Simulation summary

DFT-r2SCAN predicts that Ba4 P1 Sb1 (Cmcm) has an average distance from P to its 9 nearest neighbors of 3.582 Å.
DFT-PBEsol gives As2 Fe8 P1 Sb1 (Imm2) an average distance from P to its 9 nearest neighbors of 2.402 Å.